First-principles data

Within DFT-r2SCAN, the (010) Zr2Mn2YLi2N6H surface (Cm) is found to have a surface energy of 1.85 J/m².
Within DFT-r2SCAN, the (401) As2Se3 surface (C2/m) is found to have a surface energy of 0.08 J/m².
the (100) cubic perovskite FeSrO3 surface (Pm-3m) was studied in DFT-r2SCAN, where its surface energy equals 1.19 J/m².
the (140) CoBrF surface (Pmn21) was studied in r2SCAN+rVV10 (remark: perhaps lowered by a distortion), where its surface energy equals 0.13 J/m².
The (321) surface of Ca4MgPtSi2 (I4/mcm) was studied in DFT-r2SCAN (remark: perhaps lowered by a distortion), where its surface energy equals 0.89 J/m².
the (0001) Sr2As surface (R-3m) was studied in r2SCAN+rVV10, where its surface energy equals 0.31 J/m².
Within DFT-r2SCAN, the (-112) RuFe3Ca2Ge4 surface (P1) is found to have a surface energy of 1.13 J/m².
Within DFT-r2SCAN, the (0001) surface of Ti2Cu3Al (P63/mmc) is found to have a surface energy of 1.88 J/m².
Within DFT-r2SCAN, the (110) Heusler MnCo2Si surface is found to have a surface energy of 2.41 J/m².
the (011) BeGeO3 surface (Cmcm) was studied in DFT-r2SCAN, where its surface energy equals 0.41 J/m².
the (111) ZnNi2Fe surface (Fm-3m) was studied in DFT-r2SCAN, where its surface energy equals 2.15 J/m².
Within DFT-r2SCAN, the (11-22) CsAgNO3F surface (P-6m2) is found to have a surface energy of 0.22 J/m².
The (021) surface of NaSrNbVO6 (P21) was studied in DFT-r2SCAN (remark: may be polar), where its surface energy equals 1.20 J/m².
the (0001) NaAlC2O6 surface (R-3) was studied in DFT-r2SCAN, where its surface energy equals 0.54 J/m².
the (10-10) Hg2Y surface (P6/mmm) was studied in DFT-r2SCAN, where its surface energy equals 1.06 J/m².
Within DFT-r2SCAN, the (100) TiPt3Rb2I6Cl6 surface (P-1) (remark: perhaps lowered by a distortion) is found to have a surface energy of 0.18 J/m².
The (100) surface of Sr8Ni4O15 (C2/m) was studied in DFT-r2SCAN, where its surface energy equals 0.63 J/m².
the (01-18) As2Te3 surface (R3c) was studied in r2SCAN+rVV10, where its surface energy equals 0.26 J/m².
the (001) VTiCa2N4 surface (P4mm) was studied in DFT-r2SCAN, where its surface energy equals 1.03 J/m².
the (10-2) CuCaLi3Te3 surface (P21/m) was studied in r2SCAN+rVV10, where its surface energy equals 0.43 J/m².
Within DFT-r2SCAN, the (112) RaCN2 surface (I4/mcm) is found to have a surface energy of 0.46 J/m².
The (102) surface of NaSbN2 (I-42d) was studied in DFT-r2SCAN (remark: may be polar), where its surface energy equals 1.03 J/m².
Within r2SCAN+rVV10, the (001) surface of keutschite (Cu2AgAsS4) is found to have a surface energy of 0.53 J/m².
The (100) surface of MnAl2 (C2/c) was studied in DFT-r2SCAN, where its surface energy equals 1.34 J/m².